DFT results

When the gas-phase abstraction Cu(P(CH3)3)Cp + CH3 → Cu(P(CH2)(CH3)2)Cp + CH4 is calculated with ωB97X-D3(BJ), the charge on Cu in the first product from Hirshfeld population analysis is 0.28 e, the length of the newly formed C–H bond in the second product is 1.10 Å, the second-product Mayer bond order for the newly created C–H bond is 1.00 and the q_Hirshfeld(C) in product 2 is -0.17 e.
We ran ωB97X-D3(BJ) on the gas-phase reaction Cu(acac)2 + Cl → Cu(CH₃C(O)CHC(CH₂)O)(acac) + HCl (acac: acetylacetonate) and found that its charge on Cu in the first product from Hirshfeld population analysis is 0.65 e, its length of the newly formed Cl–H bond in the second product is 1.28 Å, its second-product Mayer bond order for the newly created Cl–H bond is 0.99 and its q_Hirshfeld(Cl) in product 2 is -0.13 e.